Computed values

[MACE-MPA-0 (machine-learned potential)] Pd₇PtGe₄Si₄ (space group #42), middle pair: binding energy Eb of the defect pair (negative for attraction) = 0.009 eV
[r2SCAN meta-GGA] ordered Sn₀.₃Ge₀.₁Si₀.₆ (space group #160), point defect In_Sn (site 2 of 3), 1 in 12 (remark: doubtful: the moment doesn't fit the electron count, so bands are partly filled on this k-mesh): net spin magnetization integrated over the cell = 0.555 μ_B, maximum local spin moment = 0.039 μ_B
[TASK] YIr₂P₂ (space group #129), (100) face, 6.1 Å film: D(E) averaged from about 0.2 eV below to about 0.2 eV above EF = 0.425 states/eV per atom
[r2SCAN meta-GGA] MoRh₂ (space group #62), (001) face, 16.4 Å film: work function φ = 4.27 eV
[r2SCAN+SOC] Au₄Ag (space group #87): D(E) averaged from about 0.4 eV below to about 0.4 eV above EF = 0.271 states/eV per atom
[HSE06 hybrid DFT] TlZnCl3 (space group C2/m): theoretical largest spacing between adjacent energy levels near the Fermi level = 4.991 eV, theoretical energy gap between occupied and unoccupied states = 4.991 eV
[TM] hexagonal GdH₃ (space group #165): D(E) averaged from about 0.4 eV below to about 0.4 eV above EF = 0.016 states/eV per atom, maximum local spin moment = 6.772 μ_B
[mBEEF] δ′-NbN (space group #194), point defect As_Nb, 1 in 24: D(E) averaged from about 0.4 eV below to about 0.4 eV above EF = 0.208 states/eV per atom
[PET-OMAD-S (machine-learned potential)] BaCu₂Te₂ (space group #62), (010) face, 8.8 Å film: surface energy = 0.45 J/m^2
[r2SCAN+D3(BJ)] TiTa₂Nb₃C₃ (space group #146), point defect V_Ta⁰ (site 2 of 2), 36-atom cell: D(E) averaged from about 0.4 eV below to about 0.4 eV above EF = 0.545 states/eV per atom
[r2SCAN meta-GGA] LaCu₂SnSb (space group #67), point defect Pd_Cu (5-fold site), 1 in 12: D(E) averaged from about 0.4 eV below to about 0.4 eV above EF = 0.218 states/eV per atom
[rev-vdW-DF2] Mg₂LaPd (space group #63), (110) face, 11.9 Å film: D(E) averaged from about 0.2 eV below to about 0.2 eV above EF = 0.795 states/eV per atom
[HSE06 hybrid DFT] Nb₄Pt₅Sn₅ (space group #1), point defect Ni_Pt (7-fold site), 1 in 10: theoretical largest spacing between adjacent energy levels near the Fermi level = 1.235 eV, theoretical energy gap between occupied and unoccupied states = 1.235 eV
[GGA-PBEsol] BaY₂S₃ (space group #164), point defect Br_S (next to 3 Ba and 3 Y), 8.33% Br: D(E) averaged from about 0.4 eV below to about 0.4 eV above EF = 0.385 states/eV per atom
[GGA-PBEsol] Zn₂SiO₄-V, point defect As_Zn (site 2 of 3), 1 in 8: energy of substitution = 3.63 eV
[r2SCAN meta-GGA] HgMoO₄ (space group #15): theoretical largest spacing between adjacent energy levels near the Fermi level = 2.462 eV, theoretical energy gap between occupied and unoccupied states = 2.462 eV